First-principles data

Within r2SCAN, Ge1 Ir1 La1 (P6_3/mmc) is found to have an absorptive part of the interband relative permittivity at 3 eV of 12 and an absorptive part of the interband relative permittivity at 5 eV of 7.2. Within r2SCAN, La2 Ni3 Ru1 Si4 (P-4m2) is found to have an absorptive part of the interband relative permittivity at 0.5 eV of 59, an absorptive part of the interband relative permittivity at 0.75 eV of 46, an absorptive part of the interband relative permittivity at 1 eV of 34, an absorptive part of the interband relative permittivity at 1.25 eV of 26, an absorptive part of the interband relative permittivity at 1.5 eV of 19 and an absorptive part of the interband relative permittivity at 2 eV of 17.